{"compound": "Rh", "space_group": "Fm-3m, #225", "system": "(111) cleavage with H occupying interstitial sites on the fracture plane, 15.99 H per nm² or 1 per primitive cell of the plane, neutral cell, cut between atomic planes 2.19 Å apart", "method": "r2SCAN+rVV10 on r2SCAN geometries", "remark": "not checked against measurements", "relaxed work of separation W_sep (both surfaces combined) [J m-2]": 3.29}
{"compound": "Ti2N", "space_group": "P42/mnm, #136", "system": "decohesion between adjacent (100) planes, anti-rutile-type structure, cut between atomic planes 0.46 Å apart, with Ti outermost on both sides", "method": "r2SCAN+rVV10 on r2SCAN geometries", "remark": "not checked against measurements; r2SCAN probably overstates the clean faces' magnetism", "ideal work of separation to form two surfaces relaxed with (1×1) periodicity [J m-2]": 6.35, "ideal work of separation W_sep to create two unrelaxed surfaces [J m-2]": 7.01, "critical stress σ_c for rigid cleavage, estimated at the r²SCAN peak-stress opening [GPa]": 38.7}
{"compound": "SiC", "space_group": "P63mc, #186", "system": "decohesion between adjacent (11-20) planes, 4H polytype, cut between atomic planes 1.54 Å apart, with Si and C outermost on both sides", "method": "r2SCAN+rVV10 on r2SCAN geometries", "remark": "not checked against measurements", "ideal work of separation to form two surfaces relaxed with (1×1) periodicity [J m-2]": 6.56, "ideal work of separation W_sep to create two unrelaxed surfaces [J m-2]": 8.10, "critical stress σ_c for rigid cleavage, estimated at the r²SCAN peak-stress opening [GPa]": 58.8}
{"compound": "CuBe", "space_group": "Pm-3m, #221", "system": "decohesion between adjacent (110) planes, cut between atomic planes 1.89 Å apart, with Cu and Be outermost on both sides", "method": "r2SCAN", "remark": "not checked against measurements", "ideal work of separation to form two surfaces relaxed with (1×1) periodicity [J m-2]": 3.89, "ideal work of separation W_sep to create two unrelaxed surfaces [J m-2]": 3.91, "maximum traction under rigid separation [GPa]": 28.2, "critical opening δ_c at peak cohesive stress [Å]": 0.6, "rigid separation energy per cut bond [eV]": 0.31}
{"compound": "Ir", "space_group": "Fm-3m", "system": "cleavage through a sheet of Cu on Ir sites in the (111) plane, 3.91 Cu per nm² or 1 per 4 primitive cells of the plane, neutral cell, cut between atomic planes 2.22 Å apart", "method": "r2SCAN", "remark": "not checked against measurements", "relaxed work of separation W_sep (both surfaces combined) [J m-2]": 4.93}
{"compound": "ZrN", "space_group": "Fm-3m, #225", "system": "decohesion between adjacent (110) planes, with a stepped cut in a cell of 4.59 × 6.49 Å", "method": "PBEsol on rescaled r2SCAN geometries", "remark": "not checked against measurements; may be of another magnetic state", "relaxed W_sep (two-surface total, lowest-energy r2SCAN geometry found) [J m-2]": 4.77}
{"compound": "Cu", "space_group": "Fm-3m, #225", "system": "(100) cleavage through a layer of substitutional Ni on Cu sites, 3.92 Ni per nm² or 1 per 4 primitive cells of the plane, neutral cell, cut between atomic planes 1.79 Å apart", "method": "r2SCAN+rVV10 on r2SCAN geometries", "remark": "not checked against measurements", "relaxed work of separation W_sep (both surfaces combined) [J m-2]": 4.32}
{"compound": "Ru", "space_group": "P63/mmc, #194", "system": "(0001) cleavage through a layer of substitutional Ni on Ru sites, 3.95 Ni per nm² or 1 per 4 primitive cells of the plane, neutral cell, cut between atomic planes 2.13 Å apart", "method": "PBEsol on rescaled r2SCAN geometries", "remark": "not checked against measurements", "relaxed work of separation W_sep (both surfaces combined) [J m-2]": 5.76}
{"compound": "ZrC", "space_group": "Fm-3m, #225", "system": "decohesion between adjacent (210) planes, cut between atomic planes 1.05 Å apart, with Zr and C outermost on both sides", "method": "r2SCAN+rVV10 on r2SCAN geometries", "remark": "not checked against measurements", "ideal work of separation to form two surfaces relaxed with (1×1) periodicity [J m-2]": 5.65, "ideal work of separation W_sep to create two unrelaxed surfaces [J m-2]": 6.63, "critical stress σ_c for rigid cleavage, estimated at the r²SCAN peak-stress opening [GPa]": 38.5}
{"compound": "SnS2", "space_group": "P-3m1, #164", "system": "decohesion between adjacent (0001) planes, 1T polytype, cut between atomic planes 3.03 Å apart, with S outermost on both sides", "method": "rev-vdW-DF2 on rescaled r2SCAN+rVV10 geometries", "remark": "not checked against measurements", "ideal work of separation to form two surfaces relaxed with (1×1) periodicity [J m-2]": 0.283, "ideal work of separation W_sep to create two unrelaxed surfaces [J m-2]": 0.283, "maximum of the rigid traction-separation curve, estimated at the opening of the r2SCAN+rVV10 maximum [GPa]": 1.33}
{"compound": "Pt", "space_group": "Fm-3m, #225", "system": "decohesion between adjacent (311) planes, cut between atomic planes 1.19 Å apart", "method": "r2SCAN", "remark": "not checked against measurements; a lower, probably false magnetic state was set aside", "ideal work of separation to form two surfaces relaxed with (1×1) periodicity [J m-2]": 3.97, "ideal work of separation W_sep to create two unrelaxed surfaces [J m-2]": 4.36, "maximum traction under rigid separation [GPa]": 27.3, "critical opening δ_c at peak cohesive stress [Å]": 0.55, "rigid separation energy per cut bond [eV]": 0.50}
{"compound": "Mo", "space_group": "Im-3m", "system": "cleavage through a sheet of Au on Mo sites in the (100) plane, 2.52 Au per nm² or 1 per 4 primitive cells of the plane, neutral cell, cut between atomic planes 1.58 Å apart", "method": "r2SCAN+rVV10 on r2SCAN geometries", "remark": "not checked against measurements; r2SCAN probably overstates the clean faces' magnetism", "relaxed work of separation W_sep (both surfaces combined) [J m-2]": 6.38}
{"compound": "MoP", "space_group": "P-6m2, #187", "system": "decohesion between adjacent (10-10) planes, WC-type structure, cut between atomic planes 1.87 Å apart, with P outermost on one side and Mo on the other", "method": "r2SCAN+rVV10 on r2SCAN geometries", "remark": "not checked against measurements; r2SCAN probably overstates the clean faces' magnetism", "ideal work of separation to form two surfaces relaxed with (1×1) periodicity [J m-2]": 4.76, "ideal work of separation W_sep to create two unrelaxed surfaces [J m-2]": 5.74, "critical stress σ_c for rigid cleavage, estimated at the r²SCAN peak-stress opening [GPa]": 40.6}